DFT results

| Crystal | Symmetry | Case | Theory | CBM depth below vacuum [eV] |
|---|---|---|---|---|
| Zn3BeTe4(100) | No. 121 | slab thickness = 8.9 Å | DFT-r2SCAN | 4.45 |